Calculated properties

We ran r2SCAN on the (110) surface of Pb2Re2O9 (I-4) and found that its surface formation energy is 0.08 J m⁻².
We ran r2SCAN+U on the (11-20) surface of LiMnAlF6 (P321) and found that its surface formation energy is 0.71 J m⁻².
When a (100) slab of Be3ZnTe4 (Pmn2_1, no. 31) is calculated with r2SCAN, the surface formation energy is 0.35 J m⁻².
We ran r2SCAN on a (201) slab of PdScHo (Pnma, no. 62) and found that its surface formation energy is 1.30 J m⁻².
When a (100) slab of CuC2H6SeCl (P2_1/c, no. 14) is calculated with r2SCAN+rVV10, the surface formation energy is 0.11 J m⁻².
We ran r2SCAN on a (102) slab of CuSrSF (P4/nmm, no. 129) and found that its surface formation energy is 0.55 J m⁻².
When a (11-21) slab of MoTaAs2 (P-6m2, no. 187) is calculated with r2SCAN, the surface formation energy is 1.86 J m⁻².
When the (210) surface of Cd2Si2AsP3 (C2) is calculated with r2SCAN, the surface formation energy is 0.78 J m⁻².
We ran r2SCAN+rVV10 on the (010) surface of Cd9Ga4Te11 (Pmm2) and found that its surface formation energy is 0.38 J m⁻².
We ran r2SCAN+rVV10 on the (02-21) surface of AuSn2 (P-3m1) and found that its surface formation energy is 0.76 J m⁻².
When a (231) slab of Cs8O (I4/m, no. 87) is calculated with r2SCAN, the surface formation energy is 0.03 J m⁻².
When a (110) slab of In3SiS4 (I-43m, no. 217) is calculated with r2SCAN (remark: perhaps lowered by a distortion), the surface formation energy is 0.04 J m⁻².
We ran r2SCAN on the (110) surface of BeGa2O4 (Pnma) and found that its surface formation energy is 1.32 J m⁻².
When a (100) slab of germanium nitride (P-43m, no. 215) is calculated with r2SCAN, the surface formation energy is 1.47 J m⁻².
When a (11-20) slab of InZnF3 (P6_3/mmc, no. 194) is calculated with r2SCAN, the surface formation energy is 0.32 J m⁻².
We ran r2SCAN on a (02-21) slab of RhRu3Sb9Te3 (R3, no. 146) (remark: may be polar) and found that its surface formation energy is 0.86 J m⁻².
When a (100) slab of Ni4SiB (Pm, no. 6) (NM calculation) is calculated with r2SCAN, the surface formation energy is 2.29 J m⁻².
We ran PBEsol on a (102) slab of HgScHo (Pnma, no. 62) and found that its surface formation energy is 1.38 J m⁻².
When the (0001) surface of Sr4Re6O19 (P-3m1) is calculated with r2SCAN, the surface formation energy is 0.54 J m⁻².
We ran r2SCAN+rVV10 on the (001) surface of Cs2Te2S (P21) and found that its surface formation energy is 0.23 J m⁻².
We ran r2SCAN on a (001) slab of vanadium disilicide (F222, no. 22) and found that its surface formation energy is 2.12 J m⁻².
When a (0001) slab of TaSi2P4 (P6_3/mmc, no. 194) is calculated with r2SCAN+D4, the surface formation energy is 0.15 J m⁻².
When a (210) slab of BiZn2Sb3 (P2_1/c, no. 14) is calculated with r2SCAN, the surface formation energy is 0.32 J m⁻².
When a (100) slab of Ga6Rh (Ccce, no. 68) is calculated with PBEsol, the surface formation energy is 0.78 J m⁻².
When a (102) slab of RhYC (P4_2/mmc, no. 131) is calculated with r2SCAN, the surface formation energy is 1.65 J m⁻².
When a (001) slab of AgLiK2TeSe (P4/nmm, no. 129) is calculated with r2SCAN, the surface formation energy is 0.16 J m⁻².
When a (001) slab of CrB-type YGe (Cmcm, no. 63) is calculated with r2SCAN, the surface formation energy is 1.11 J m⁻².
We ran r2SCAN on a (211) slab of AlSc3O (Pm-3m, no. 221) and found that its surface formation energy is 1.56 J m⁻².
When a (111) slab of ordered Cs2NaYOF5 (Fmmm, no. 69) is calculated with r2SCAN+rVV10, the surface formation energy is 0.42 J m⁻².
We ran r2SCAN on the (111) surface of Li2NiSn (F-43m) (no spin) and found that its surface formation energy is 0.80 J m⁻².
When a (110) slab of TaSn2Pb4AsO13 (Pmn2_1, no. 31) is calculated with r2SCAN, the surface formation energy is 0.76 J m⁻².
When a (10-10) slab of lutetium borate (P-62c, no. 190) is calculated with r2SCAN, the surface formation energy is 1.33 J m⁻².